Computed values

Within optB88-vdW//rev-vdW-DF2, the reaction Rh(MeCp)(chd)* + O* → Rh(cyclo[CH2CHCHCHCHCH])(MeCp)* + OH* on Rh(111) precovered with 7.6 O per nm² (1.57 nm² cell, chd: 1,3-cyclohexadiene) (remark: the same calculation in rev-vdW-DF2 missed its lab check on clean surfaces' barriers; includes a transfer of charge that depends on the cell, and is probably overstated; the layer has a lower arrangement that the search missed; the layer rearranges into a higher form than its reference, and a lower one may exist; the search may have missed a lower arrangement of the layer) is found to have an activation barrier from the separately adsorbed reactants of 0.65 eV.

A Ga atom (neighbours O at 1.78, 1.82, 1.89 and 1.94 Å; nearest metal Ga at 2.66 Å; 3.71 Å from the defect) at an O vacancy (charge +2; the missing O was bonded to 2 In and 2 Ga; nearest metals Ga at 1.7 Å, Ga at 2.2 Å, In at 2.5 Å, In at 2.9 Å and Ga at 3.1 Å) in amorphous In-Ga-O with In:Ga = 1:5 was studied in r²SCAN (remark: not checked against measurements; a learned potential made the glass; includes a lasting rearrangement of the glass; without the cell's charged background, about 0.2 eV higher per unit of positive charge; with the core hole its sign may differ), where its initial-state Ga 1s binding-energy shift (relative to its element's mean in the defect-free film) equals 0.56 eV and its initial-state Ga 1s binding-energy shift (relative to the same atom without the defect) equals 0.50 eV.

Within r2SCAN+rVV10, the reaction SiH2(NEt2)2 → SiH2(NEt2)* + NEt2* (dissociative adsorption) on bare HfO₂(1̄11) slab of the monoclinic polymorph (surface supercell of 1.31 nm²) (remark: not checked against measurements) is found to have an adsorption energy before reaction (negative if bound) of -1.96 eV, a reaction energy (from the separated reactants to the product) of -1.83 eV and a reaction energy (from the separated reactants to the product, at the best site found) of -2.41 eV.

Ge on Y's site next to interstitial O in cubic Y2O3 in Ia-3 (charge +2, C1 symmetry, local vibrational mode: the only one found about its light atoms, mainly a stretch of O-O) was studied in r²SCAN (remark: its lab check passed, but had no case like this), where its harmonic wavenumber equals 890 cm-1, its harmonic wavenumber (¹⁸O in place of ¹⁶O at the defect's O) equals 867 cm-1 and its harmonic wavenumber (¹⁸O in place of ¹⁶O at an O 1.43 Å from the defect's O) equals 866 cm-1.

Within rev-vdW-DF2 on r2SCAN+rVV10 geometries, the reaction Si-Si + HCl → Si-Cl + H-Si of one molecule with one Si-Si bond in non-crystalline SiOₓ of composition x = 1.75 (Si₄₀O₇₀ cell) (reaction at one typical bond 2.34 Å long, with 3 O and 1 Si around the attacked silicon and 3 O and 1 Si around the outgoing one, whose remaining bonds lie 102°, 115° and 120° from the reacting bond) (remark: barely checked against measurements; the glass is a bond-switching model; other bonds change too; probably about 0.2 eV too low, to judge by coupled cluster on molecules; the highest of 2 saddles) is found to have a transition-state energy (relative to the free gas and the empty glass) of 1.44 eV and an activation barrier (from the molecule's lowest state beside the bond) of 1.59 eV.

Within optB88-vdW//rev-vdW-DF2, chd adsorbed on Ru(0001) precovered with 2.5 acac per nm² (1.59 nm² cell, acac: acetylacetonate, chd: 1,3-cyclohexadiene) (remark: the same calculation in rev-vdW-DF2 missed its lab check on clean surfaces) is found to have an adsorption energy (negative if bound) of -1.40 eV.

Within HISS, a N dopant on an O site neighboring a Sn dopant on an In site in IGZO in P2/m (ordered cation arrangement, In site coordinated by 6 O (mean bond 2.19 Å), O site coordinated by 1 Ga + 3 In (mean bond 2.15 Å), magnetization 1 μB in the +1 charge state and 0 μB in the 0 charge state) (remark: the pair isn't bound at some charges; such values missed their lab check) is found to have a relaxation energy (charge +1, from the geometry of charge 0) of 1.17 eV, a Huang Rhys factor (charge +1, from the geometry of charge 0) of 36, an effective phonon energy (charge +1, along the +1/0 configuration coordinate) of 28 meV, a relaxation energy (charge 0, from the geometry of charge +1) of 1.30 eV, a Huang Rhys factor (charge 0, from the geometry of charge +1) of 37 and an effective phonon energy (charge 0, along the +1/0 configuration coordinate) of 32 meV.

H interstitial in the interfacial region of Al₂O₃ on In-terminated (001) InAs (4.5 Å into the amorphous Al2O3 from interface 2, the lower cation-terminated (001) face of InAs against Al2O3, bonded to 1 O at charge +1, bonded to 2 Al at charge -1) was studied in TASK (remark: one site in one model; shallow levels aren't counted; includes a wider rearrangement of the stack), where its stable charge across the gap of InAs equals 1 e.

Within r2SCAN on r2SCAN+rVV10 geometries, intact adsorbed CO2 on bare, unpassivated (1̄11) surface of the monoclinic polymorph of ZrO₂ (surface coverage 0.75 nm⁻²) is found to have a shift of the vacuum level by the adsorbate (relative to the adsorbate-free surface) of 0.38 eV.

Within r2SCAN+rVV10, the reaction Se-Se + CH3OH → Se-OCH3 + H-Se of one molecule with one Se-Se bond in amorphous-phase GeSe₂ (at one 2.35 Å bond picked as typical, with the attacked Se bonded to 1 Se and 1 Ge, and the leaving Se to 1 Se and 1 Ge at an angle of 97° to the bond, at the transition state) (remark: a learned potential made the glass) is found to have a Bader charge of the attacked Se of 0.17 e, a Bader charge of the leaving Se of -0.51 e, a Bader charge of the molecule's O of -1.06 e and a Bader charge of the transferred H of 0.44 e.

The reaction PCl2* → PCl* + Cl* (decomposition of an adsorbed fragment; the group's Cl moves to a surface Ge atom that is two bonds from its site, and its P atom bonds to a surface Ge atom that is bonded to its site) at neighbouring atoms of two dimers in one row (Ge-PCl2 and Ge-Cl) on otherwise uncovered germanium (001) surface with 2×1 periodicity (surface supercell of 2.56 nm²) was studied in HSE06-D3(BJ)//r2SCAN+rVV10 (remark: r2SCAN+rVV10 missed its lab check on barriers; a spin crossing wasn't calculated), where its activation barrier equals 0.76 eV and its reverse barrier equals 1.19 eV.

The reaction O-H* + WF6 → O-WF5* + HF (first ligand exchange) on AlN(101̄0), outermost Al atoms each bonded to one OH, outermost N atoms each bonded to one H (surface supercell of 0.93 nm²) was studied in r2SCAN+rVV10, where its Bader charge of the reacting H atom at the transition state equals 0.71 e, its Bader charge of the reacting W atom at the transition state equals 3.43 e and its Bader charge of the reacting F atom at the transition state equals -0.79 e.